According to r2SCAN, Au2SrY [P4/mmm] has an absorption cross section per particle volume (C_abs/V) for a small sphere immersed in water, 400 to 700 nm of 30 μm²/μm³ and an absorption cross section per particle volume (C_abs/V) for a small sphere immersed in water, 700 to 1350 nm of 7.6 μm²/μm³.

According to r2SCAN, SrZn2AlGe [Imm2] has an absorption cross section per particle volume (C_abs/V) for a small sphere immersed in water, 400 to 700 nm of 10 μm²/μm³ and an absorption cross section per particle volume (C_abs/V) for a small sphere immersed in water, 700 to 1350 nm of 7.3 μm²/μm³.

At the r2SCAN level, HfRh5In4 [P4/mmm] shows an absorption cross section per particle volume (C_abs/V) for a small sphere immersed in water, 400 to 700 nm of 17 μm²/μm³ and an absorption cross section per particle volume (C_abs/V) for a small sphere immersed in water, 700 to 1350 nm of 6.9 μm²/μm³.

According to r2SCAN, AlErZn [P6_3/mmc] has an absorption cross section per particle volume (C_abs/V) for a small sphere immersed in water, 400 to 700 nm of 19 μm²/μm³ and an absorption cross section per particle volume (C_abs/V) for a small sphere immersed in water, 700 to 1350 nm of 6.3 μm²/μm³.

At the r2SCAN level, Ir2NbSi [Cmcm] shows an absorption cross section per particle volume (C_abs/V) for a small sphere immersed in water, 400 to 700 nm of 9.1 μm²/μm³ and an absorption cross section per particle volume (C_abs/V) for a small sphere immersed in water, 700 to 1350 nm of 3.0 μm²/μm³.

At the r2SCAN level, HfZn2 [P6_3/mmc] shows an absorption cross section per particle volume (C_abs/V) for a small sphere immersed in water, 400 to 700 nm of 16 μm²/μm³ and an absorption cross section per particle volume (C_abs/V) for a small sphere immersed in water, 700 to 1350 nm of 5.6 μm²/μm³.

According to r2SCAN, PdSiTi [Pnma] has an absorption cross section per particle volume (C_abs/V) for a small sphere immersed in water, 400 to 700 nm of 15 μm²/μm³ and an absorption cross section per particle volume (C_abs/V) for a small sphere immersed in water, 700 to 1350 nm of 3.6 μm²/μm³.

At the r2SCAN level, SmRu2Si2 [I4/mmm] shows an absorption cross section per particle volume (C_abs/V) for a small sphere immersed in water, 400 to 700 nm of 18 μm²/μm³ and an absorption cross section per particle volume (C_abs/V) for a small sphere immersed in water, 700 to 1350 nm of 8.4 μm²/μm³.

According to r2SCAN, Sc2NbC2 [C2/c] has an absorption cross section per particle volume (C_abs/V) for a small sphere immersed in water, 400 to 700 nm of 16 μm²/μm³ and an absorption cross section per particle volume (C_abs/V) for a small sphere immersed in water, 700 to 1350 nm of 8.4 μm²/μm³.

At the r2SCAN level, AgGa3La2Zn4 [P-4m2] shows an absorption cross section per particle volume (C_abs/V) for a small sphere immersed in water, 400 to 700 nm of 16 μm²/μm³ and an absorption cross section per particle volume (C_abs/V) for a small sphere immersed in water, 700 to 1350 nm of 5.8 μm²/μm³.

At the r2SCAN level, B2Nb2Ni [Cmmm] shows an absorption cross section per particle volume (C_abs/V) for a small sphere immersed in water, 400 to 700 nm of 11 μm²/μm³ and an absorption cross section per particle volume (C_abs/V) for a small sphere immersed in water, 700 to 1350 nm of 5.2 μm²/μm³.

At the r2SCAN level, La2Pd3As [Fmmm] shows an absorption cross section per particle volume (C_abs/V) for a small sphere immersed in water, 400 to 700 nm of 16 μm²/μm³ and an absorption cross section per particle volume (C_abs/V) for a small sphere immersed in water, 700 to 1350 nm of 5.7 μm²/μm³.

According to r2SCAN, AgGe2Sc2 [P4/mbm] has an absorption cross section per particle volume (C_abs/V) for a small sphere immersed in water, 400 to 700 nm of 15 μm²/μm³ and an absorption cross section per particle volume (C_abs/V) for a small sphere immersed in water, 700 to 1350 nm of 7.0 μm²/μm³.

At the r2SCAN level, Au2Ga3Sc3 [P-62m] shows an absorption cross section per particle volume (C_abs/V) for a small sphere immersed in water, 400 to 700 nm of 17 μm²/μm³ and an absorption cross section per particle volume (C_abs/V) for a small sphere immersed in water, 700 to 1350 nm of 3.8 μm²/μm³.

At the r2SCAN level, Ga8Zn [I4/mmm] shows an absorption cross section per particle volume (C_abs/V) for a small sphere immersed in water, 400 to 700 nm of 3.0 μm²/μm³ and an absorption cross section per particle volume (C_abs/V) for a small sphere immersed in water, 700 to 1350 nm of 0.53 μm²/μm³.

At the r2SCAN level, BaPdZn11 [C2/m] shows an absorption cross section per particle volume (C_abs/V) for a small sphere immersed in water, 400 to 700 nm of 12 μm²/μm³ and an absorption cross section per particle volume (C_abs/V) for a small sphere immersed in water, 700 to 1350 nm of 3.1 μm²/μm³.